DFT results

When BaSr2PbSb2O (I4mm) is calculated with r2SCAN0+SOC (remark: doubtful: the cell and its end members may not have kept one structure), the mixing energy relative to BaSr3Sb2O and BaPb3Sb2O in the I4mm structure is -39.78 meV/atom.